Formula, Symmetry, Case, Method, Remark, Result
Ag2AuCd, P3m1, -, PBE, -, "density of states within about 0.2 eV of the Fermi level 0.299 states/eV per atom; mean Fermi velocity 11.01 10⁵ m/s; Drude plasma energy (mean over directions) 7.853 eV; Drude plasma energy (in the basal plane) 7.838 eV; Drude plasma energy (along c) 7.882 eV; resistivity times mean free path, ρλ (mean over directions) 10.10 10⁻¹⁶ Ω m²"
Se4SnV, -, "2D slab, +2% uniaxial strain along a shortest lattice vector, other dimensions held", LDA, -, density of states within about 0.2 eV of the Fermi level 0.469 states/eV per atom
CuTa, C2/m, -1% biaxial strain in the (010) plane, optB88-vdW, -, "density of states within about 0.2 eV of the Fermi level 0.686 states/eV per atom; energy relative to the unstrained cell 2.029 meV/atom; mean in-plane stress, positive in tension -2.129 GPa"
NiPdSi2, Pmc21, -, PBEsol, -, density of states within about 0.2 eV of the Fermi level 0.259 states/eV per atom
C6GePb3, Cm, -, rSCAN, -, density of states within about 0.2 eV of the Fermi level 0.265 states/eV per atom
IrPdNi2Si2Ge2, Pm, +1.5% biaxial strain in the (001) plane, LDA, -, density of states within about 0.2 eV of the Fermi level 0.307 states/eV per atom
Al2Se2Te, R3m, on the lattice of Ga2Se2Te, PBE+D3(BJ), -, density of states within about 0.2 eV of the Fermi level 0.212 states/eV per atom
RhRu2Ag, P3m1, -, SCAN, -, density of states within about 0.2 eV of the Fermi level 0.996 states/eV per atom; mean Fermi velocity 3.788 10⁵ m/s
SSe3TiW, P3m1, -, PBE+D3(BJ), -, density of states within about 0.2 eV of the Fermi level 0.201 states/eV per atom
Cu3Ni2, C2/m, -2.4% biaxial strain in the (001) plane, PBE, doubtful, density of states within about 0.2 eV of the Fermi level 0.731 states/eV per atom
Ru2GeSi, Pmn21, "+1% biaxial strain in the (001) plane, other dimensions held", PBEsol, -, "density of states within about 0.2 eV of the Fermi level 0.717 states/eV per atom; energy relative to the unstrained cell 4.007 meV/atom; mean in-plane stress, positive in tension 4.724 GPa"
HfWTi2Si4, Pm, -, PBEsol, -, density of states within about 0.2 eV of the Fermi level 0.545 states/eV per atom